[r2SCAN+rVV10] α-cristobalite SiO2(101) with 4.9 single silanols per nm², band of the Si-O stretch of OH bonded to Si (2 modes per cell) at the reacting site before the step O-Ru(C5H5)* + H2O + H2O → O-Ru(OH)* + CpH + H2O (earlier: RuCp2 binds at O-H and loses Cp as CpH), 1.6 nm² cell (remark: not checked against measurements): infrared intensity (per cell, field normal to the surface) = 130 km/mol